First-principles data

rev-vdW-DF2//r2SCAN+rVV10 gives the reaction O(g) → O(surface) on Ge(111), with one Cl on each top Ge atom, after adsorbing 1.6 O per nm² (1.25 nm² cell) (remark: r2SCAN+rVV10 missed its lab check on metals; a rebuilt layer, which a real surface needn't reach) a mean reaction energy (from zero up to this coverage) of -4.84 eV.